PBEsol on HSE06 geometries gives F on O's site next to a vacancy of Zn in wurtzite ZnO (P63mc) (charge +1, spin 1, about Cs symmetry, nucleus: Zn with 4 O at 1.94 to 2.01 Å, 2.01 Å from the atom with the most spin, mean of 2 alike, the lower in isotropic coupling's size of 2 such) (remark: the isotropic part lacks core polarization) an a_iso(⁶⁷Zn) of -7.27 MHz and a ⁶⁷Zn dipolar hyperfine coupling T (A∥ = a_iso + 2T) of 1.07 MHz. PBEsol on HSE06 geometries predicts that aluminum on the zinc site neighboring a missing indium atom in IGZO (P2/m) (Ga and Zn ordered in rows, charge -1, spin 1/2, on the In site with 6 O at a mean 2.19 Å, about Cs symmetry, nucleus: Zn with 5 O at 1.96 to 2.22 Å, 2.02 Å from the atom with the most spin) (remark: the isotropic part lacks core polarization) has an a_iso(⁶⁷Zn) of -23.4 MHz and a ⁶⁷Zn dipolar hyperfine coupling T (A∥ = a_iso + 2T) of 5.91 MHz.